| Crystal | Space group | Case | Theory | Volume per atom [A^3/atom] |
|---|---|---|---|---|
| Si2SbAsTe5 | P3m1, #156 | P3m1-ordered, unlike-pair fraction 30% | rev-vdW-DF2 | 27.8 |
| PbSi2Ge3 | Cm, #8 | - | r2SCAN | 24.4 |